Computed values

the B1 NpTe(110) surface (8.6 Å film) was studied in PET-OMat-S (machine-learned potential), where its surface energy equals 0.7 J/m^2.
The (100) surface of CoMnS3 [P21/m] (11.3 Å film) was studied in HSE06 (remark: doubtful: it includes the strain energy of another functional's geometry), where its surface energy equals 0.3 J/m^2.
the FePt3(0001) surface [#194] (8.9 Å film) was studied in MEAM (force field), where its surface energy equals 2.1 J/m^2.
the TaNbIn(100) surface [#107] (5.2 Å film) was studied in r2SCAN, where its surface energy equals 2.2 J/m^2.
Within HSE06, the (11-20) surface of CoCu2Al3 [P3m1] (5.4 Å film) (remark: doubtful: it includes the strain energy of another functional's geometry) is found to have a surface energy of 1.3 J/m^2.
Within r2SCAN+SOC, the SrZn3(100) surface [#59] (8.6 Å film) is found to have a surface energy of 0.9 J/m^2.
Within r2SCAN, the Y2ZrN3(10-10) surface [#164] (11.6 Å film) is found to have a surface energy of 2.3 J/m^2.
Within r2SCAN, the Y2HfP3(001) surface [#139] (16.3 Å film) is found to have a surface energy of 0.8 J/m^2.